DFT results

Q: What does transition-state theory on HSE06-D3(BJ)//r2SCAN+rVV10 give for H2O adsorbed on a full inhibitor layer of trimethoxy(propyl)silane (bound by Si(nPr)(OMe)3 + H* → SiC5H13O2* + CH4O; 2.5 per nm²) on amorphous HfO2 with 6.7 OH per nm² (1.19 nm² cell) (remark: r2SCAN+rVV10 missed its lab check on layers' densities and losses; one patch of a glass that a learned potential made)?
A: The Arrhenius desorption activation energy of the intact molecule at 250 °C is 0.47 eV, the base-10 logarithm of the rate constant for desorption of the intact molecule in s⁻¹ at 150 °C is 10.5, the base-10 logarithm of the rate constant for desorption of the intact molecule in s⁻¹ at 250 °C is 11.6, the base-10 logarithm of the rate constant for desorption of the intact molecule in s⁻¹ at 350 °C is 12.3 and the base-10 logarithm of the rate constant for desorption of the intact molecule in s⁻¹ at 450 °C is 12.8.

Q: What does HSE06-D3(BJ)//r2SCAN+rVV10 give for the reaction O-H* + AlMe2(OiPr) → O-AlMe(OiPr)* + CH4 (AlMe2(OiPr) = isopropoxodimethylaluminium) at a full inhibitor layer of bis(dimethylamino)dimethylsilane (bound by SiMe2(NMe2)2 + H* → SiC4H12N* + C2H7N; 2.1 per nm²), less one molecule per cell, on amorphous SiO2 film surface with an areal OH density of 4.1/nm² (simulation cell cross-section 1.45 nm²) (remark: not checked against measurements; one patch of a glass that a learned potential made; the reference layer relaxed to a lower form; the slab has a lower form)?
A: The apparent barrier (transition state vs. separated reactants) is -0.44 eV, the Ea from the adsorbed state is 1.16 eV, the transition-state energy difference between the inhibited and uninhibited surfaces (inhibited − uninhibited, each at its best site) is 0.68 eV, the reaction energy from the separated reactants to the adsorbed products is -1.86 eV and the overall reaction energy, separated reactants to separated products is -1.75 eV.

Task: estimate the r2SCAN result for oxygen vacancy containing a single hydrogen atom, amorphous InGaZnO4, 3 K/ps cooling (+1 charge state, H–In bond lengths 1.83 Å and 1.97 Å, shortest H···O distance 2.67 Å) (remark: a learned potential made the glass; this method's wavenumbers just missed their lab check).
Answer: harmonic ν_max of H 1510 cm⁻¹ and net Bader charge of H -0.43 e

Task: estimate the RPBE + transition-state theory with r2SCAN vibrations result for an adsorbed Si atom on Os/Si-terminated OsSi(110) (CsCl type) (bulk-terminated surface) (remark: the same calculation in r2SCAN missed its lab check on pure metals' adatoms; this ideal face wouldn't be stable in equilibrium).
Answer: log₁₀(D⊥ / cm² s⁻¹) of the defect at 300 °C, perpendicular to [001] -5.8

Q: What does rev-vdW-DF2//r2SCAN+rVV10 give for adsorbed SbCl3 on hydroxylated alpha-Al2O3(0001), 15.3 bridging OH/nm² (coverage 0.73 × 10¹⁴ cm⁻², molecular state) (remark: not checked against measurements)?
A: The adsorption energy (negative if bound) is -0.93 eV.

Task: estimate the B3LYP-D4/C-PCM result for the first transition state in the aqueous cleavage of the Si-O bond of SiF-O at a corner of the cage Si4O6, whose other corners bear H (a cluster model of SiO2) by HF (3 further explicit waters, etchant at 1 mol/L, associative path; at this point: Si-F forms and H transfer).
Answer: Si(central)–O(leaving) bond length 1.647 Å, imag. freq. (abs. value) 161 cm⁻¹, forming Si–F bond distance 2.386 Å and angle between the forming bond and the leaving-group bond 80 °

Task: estimate the r2SCAN result for interstitial O near the a-Al2O3/a-InGaZnO4 interface (5.0 Å into the amorphous Al2O3 from interface 2, bonded to 2 Al + 1 O at charge 0, bonded to 3 Al at charge -2, Fermi level at the VBM of amorphous InGaZnO4, against O2 molecules) (remark: one site in one model; not checked against measurements).
Answer: defect formation energy E_f for q = 0 0.60 eV and defect formation energy E_f for q = -2 3.05 eV

Task: estimate the RPBE-D3//r2SCAN+rVV10 result for H2S/a-Si2N2O (surface groups per nm²: 1.7 NH2, 3.4 OH, 3.4 NH) (coverage 0.85 × 10¹⁴ cm⁻², molecular state) (remark: not checked against measurements; one small patch, and a learned potential made the glass; the surface is metastable, as it has a lower form).
Answer: adsorption energy (negative if bound) -0.43 eV

Q: What does HSE06 ΔSCF give for a Si atom (bonded to 4 O at 1.61 to 1.65 Å; 2.0 Å into the amorphous SiO2 from the Si/SiO2 interface at the channel's upper face) in a stack of HfO2/nitrided SiO2 on Si(001) (remark: atoms' shifts narrowly missed their lab check; one small model of the interface; the frozen core made Si's shifts 12% too large in test molecules; includes this model's interface dipole)?
A: The Si 2p XPS peak shift towards higher binding energy from the average position inside the elemental silicon is 4.01 eV.

Q: What does r2SCAN ΔSCF on r2SCAN+rVV10 geometries give for a C atom (bonded to H, C and N; one of 2 alike) of intact adsorbed 1,3-dimethylimidazol-2-ylidene on hydrogen-passivated Si0.5Ge0.5(100)-2×1 surface (one H on each dimer atom) (θ = 0.82 nm⁻²) (remark: not checked against measurements; one random arrangement of the alloy; at best metastable, as a reacted form is lower; a bond of the surface opens)?
A: The initial-state part of the C 1s shift (relative to C bonded to H, C and N in gaseous IMe) is 2.37 eV.

Q: What does LDA on rescaled PBEsol geometries give for the B step (close-packed, with a triangular microfacet) on the (111) surface of NiSi2 (fluorite structure, unreconstructed, terrace ending in a whole Si-Ni-Si layer, one layer high, from the vicinal (553) surface with terraces 14.3 Å wide, second lowest-energy edge termination in PBEsol at midway chemical potentials, whose least coordinated atom is Ni with 4 neighbours, with 1 fewer Si atom per period than the crystal and its terraces would have) (remark: the same calculation in r2SCAN+rVV10 missed its lab check)?
A: The step-edge formation energy per repeat (Δμ at the centre of the window between the elemental limits) is 915 meV, the step line energy at the midpoint of the chemical potential range bounded by the pure elements is 241.4 meV/Å, the nickel-rich step-edge formation energy per repeat (μ_Ni at its pure-element value) is 570 meV and the silicon-rich step-edge formation energy per repeat (μ_Si at its pure-element value) is 1260 meV.

Q: What does r2SCAN give for Sc-doped Rh Σ5 (210)[001] symmetric tilt grain boundary (fcc) (segregation site: most compressed Rh, boundary area per solute atom = 0.81 nm²) (remark: this method missed its lab check)?
A: The ΔE_seg (bulk Rh substitutional reference, negative = exothermic segregation) is -0.14 eV.

Task: estimate the r2SCAN+rVV10 + transition-state theory with a kT/h prefactor result for a regular Ge-Ge bond near the interface of GeO2 on Ge(001) (1.1 Å into the Ge from interface 1, total charge 0, reaction: Ge-Ge + H2 → Ge-H + H-Ge) (remark: one path at one site in one model; not checked against measurements).
Answer: log10(k_reverse [s⁻¹]) at 125 °C, incl. ZPE -4.3 and log10(k_reverse [s⁻¹]) at 400 °C, incl. ZPE 3.0

Q: What does r2SCAN give for interstitial O at the asymmetric 53° grain boundary (12 -10 -2 3)/(-4 -6 10 13) in hcp Ru (site ranked 65 of 161 from the most stable by a learned potential, 0.77 solute atoms per nm²) (remark: not checked against measurements)?
A: The segregation energy relative to the most stable bulk Ru site (negative = bound) is -1.17 eV.

Task: estimate the r2SCAN result for Cr on Si's site in 3C-SiC (space group F-43m) (neutral, 2 unpaired electrons).
Answer: direction-independent on-site spring constant k of chromium 21.8 eV/Å²

Task: estimate the optB88-vdW on rev-vdW-DF2 geometries result for an ordered monolayer of the phosphonic acid C12H27O3P (R-PO(OH)2 → RPO3H* + ½ H2, R = dodecyl) on bare Au(111) (remark: this kind of calculation missed its lab check; without the herringbone reconstruction).
Answer: optimal packing density among 3.43, 3.92 and 4.58 (lowest energy per molecule) 4.58 molecules/nm²

Q: What does RPBE//rev-vdW-DF2 give for the reaction Al(acac)* → Al* + acac* on Al-terminated θ-CuAl2(001) precovered with 10.9 O per nm² (1.46 nm² cell, acac: acetylacetonate) (remark: this method puts whole depositions too far uphill; the surface itself rearranges; the layer rearranges into a lower form than its reference; the layer has a lower arrangement that the search missed; may include a further rebuilding of the surface)?
A: The surface reaction energy ΔE, each adsorbate in its own cell is -0.22 eV.

Task: estimate the PBEsol result for t-phase ZrO2 (space group P42/nmc) with 9.38 cation% Ce (zero stress, one Zr29Ce3O64 special quasirandom structure (SQS)) (remark: the same calculation in r2SCAN+rVV10 missed its lab check).
Answer: relative energy with respect to the ferroelectric Pca2_1 phase 5.7 meV per formula unit

Task: estimate the RPBE//rev-vdW-DF2 result for H atom transfer from adsorbed CH2NH2 to the Si-terminated NbSi2(10-12) surface, leaving CH2NH* (remark: not checked against measurements).
Answer: surface reaction energy ΔE, each adsorbate in its own cell 0.02 eV

Q: What does r2SCAN give for vacancy-assisted Si migration in WC (space group P-6m2, hexagonal) (replacing carbon, paired with a vacancy on the C sublattice, rich limits from elemental solids or vacancy formation energy falling to zero, secondary compounds ignored) (remark: this method missed its lab check; diffusion in real samples may be far faster)?
A: The activation energy of diffusion with equilibrium vacancies, W-rich is 5.65 eV and the activation energy of diffusion with equilibrium vacancies, C-rich is 6.11 eV.

Task: estimate the LAK on r2SCAN geometries result for an O atom (bonded to 3 In and 1 Ga; 2.41 Å from the defect) at an O vacancy (charge 0; the missing O was bonded to 2 In and 1 Ga; nearest metals In at 1.6 Å, In at 1.8 Å, Ga at 2.8 Å, In at 3.2 Å and In at 3.9 Å) in amorphous phase of In-Ga-Zn-O with 4:1:1 cation stoichiometry (remark: such values missed their lab check; a learned potential made the glass; includes a lasting rearrangement of the glass).
Answer: C_Q(¹⁷O) 3.17 MHz

Task: estimate the r2SCAN-D4//ωB97X-D3(BJ) result for the gas-phase dissociation GeH3(NH2) → GeH3 + NH2 (remark: not checked against measurements).
Answer: 0 K bond dissociation energy 3.31 eV

Task: estimate the r2SCAN ΔSCF result for the nearest metal to an H on metal at interstitial H (charge -1) in indium gallium oxide (amorphous, 1 In per 1 Ga) (remark: not checked against measurements; a learned potential made the glass; without the cell's charged background, about 0.2 eV higher per unit of positive charge; some sites include a lasting rearrangement of the glass; most sites probably have a lower form).
Answer: mean Ga 2p core-level binding-energy shift over 10 Ga sites (relative to the Ga mean in the defect-free film) -0.31 eV, Ga 2p CLS (min. of 10 Ga sites, site BE minus average Ga BE in the defect-free film) -0.63 eV, shift in Ga 2p core-electron binding energy (ΔCEBE) from the Ga average of the film without defects, maximum of 10 gallium sites -0.08 eV, average Ga 2p BE shift for the 4 sites with 3 O and 1 H nearest neighbors (vs. the Ga mean in the defect-free film) -0.21 eV, average Ga 2p BE shift for the 5 sites with 4 O and 1 H nearest neighbors (vs. the Ga mean in the defect-free film) -0.37 eV and mean In 3d core-level binding-energy shift over 6 In sites (relative to the In mean in the defect-free film) -0.24 eV

Q: What does PBEsol ΔSCF on r2SCAN geometries give for Si_{Ga} in beta-Ga2O3 (charge +1, on the Ga site with 4 O at 1.84 to 1.87 Å, atom: Ga with 4 O at 1.83 to 1.89 Å, 3.0 Å from the defect) (remark: such values missed their lab check, which had only other elements)?
A: The ΔEB(Ga 2p) relative to the same site in the perfect lattice is 0.54 eV and the Ga 2p BE shift referenced to the mean over Ga sites in the pristine host is 0.61 eV.